Within Meep, on r2SCAN with the gap of VASP's r2SCAN+rVV10, In$_4$GaN$_5$ (P2$_1$) (gap: own, wavelength: 193, period: 100, width: 30, height: 150) is found to have a WGP extinction ratio at 193 nm of 34.7 dB and a wire-grid polarizer transmittance at 193 nm of 29 %.
Zn$_2$AlPN$_4$ (Pmn2$_1$) was studied in a calculation of effective masses (r2SCAN on HSE06's structure, without spin-orbit coupling), where its splitting between the top two valence bands at the VBM equals 0.24 eV.
AgScSeS (R3m) was studied in r2SCAN+rVV10, where its V/N equals 20.4 Å³/atom.
GeSi (P$\bar{3}$m1) (temperature: 300) was studied in Boltzmann equation in PET-MAD, on a structure that the potential relaxed and DFT didn't, where its κ$_C$/(κ$_P$ + κ$_C$) at 300 K (phonon BTE, ML potential) equals 0.43 %, its 4ph share of the total scattering rate of heat-carrying phonons at 300 K (phonon BTE with an ML potential) equals 5.9 %, its phonon MFP at 50% of cumulative κ$_L$ at 300 K from the Boltzmann transport equation with an MLIP equals 123.9 nm, its BTE-calculated a-axis lattice thermal conductivity κ$_L$ at T = 300 K using a machine learning potential (MLP) equals 47.39 W/(m K), its BTE-calculated LTC along the b axis at 300 K using a machine-learning force field (MLFF) equals 47.39 W/(m K) and its lattice thermal conductivity along [001] at 300 K obtained by solving the BTE with MLIP force constants equals 21.00 W/(m K).
Within DFT-HSE06, double perovskite LiLa$_2$NbO$_6$ is found to have a calculated E$_{gap}$ of 5.08 eV.
TlSbO$_2$ (C2/c) was studied in DFT-r2SCAN, where its incompressibility equals 20 GPa.
Within DFT-r2SCAN, Y$_4$C$_2$F (Imma) is found to have a total magnetic moment per atom of 0.00 μB/atom.
NiTi2O5 (C2/c) was studied in r2SCAN+U, where its heat of formation equals -2.77 eV per atom.
TiTa$_3$Re$_4$ (Im$\bar{3}$m) was studied in Meep, on r2SCAN, where its WGP extinction ratio at 365 nm equals 51.4 dB and its wire-grid polarizer transmittance at 365 nm equals 59 %.
Within DFT-r2SCAN, Cu$_3$Ge$_5$P$_6$ (I$\bar{4}$3m) is found to have an incompressibility of 78 GPa.
Within DFT-r2SCAN, Ag$_2$HgGeS$_4$ (I$\bar{4}$2m) is found to have a shear modulus of 16 GPa and an elastic modulus (E) of 44 GPa.
Zn$_3$Be$_2$S$_5$ (Cm) (start: r²SCAN, carriers: electrons) was studied in G₀W₀@r2SCAN, with spin-orbit coupling where it matters, averaged at 300 K, over all directions, where its ⟨m$_e$*⟩ (G₀W₀) equals 0.41 m₀.